Computed values

rock salt TlBr (Fm-3m); DFT (PBEsol); Poisson's ratio (Hill average): 0.344; longitudinal speed of sound in a polycrystal: 2.149 km/s; transverse speed of sound in a polycrystal: 1.048 km/s; elastic Debye temperature: 107.0 K; vs experiment: TlBr (CsCl type, Pm-3m): longitudinal speed of sound 2.133 km/s (single crystal, 293 K, Hill average of single-crystal constants, ultrasonic pulse), transverse speed of sound 1.096 km/s (single crystal, 298 K, Hill average of single-crystal constants, ultrasonic pulse); TlBr (Pm-3m): Poisson's ratio 0.33; TlBr (cubic, Pm-3m): Debye temperature 116 K (single crystal)
PbZrO₃ (Pm-3m), under 5 GPa; revTPSS; Poisson's ratio (Hill average): 0.298; longitudinal speed of sound in a polycrystal: 6.094 km/s; transverse speed of sound in a polycrystal: 3.268 km/s; elastic Debye temperature: 451.0 K